Computed values

Calculations on a monoclinic IrTe₅(010) slab (C2/m, no. 12) (film thickness 10.2 Å) with DFT-PBEsol yield a work function of 4.69 eV.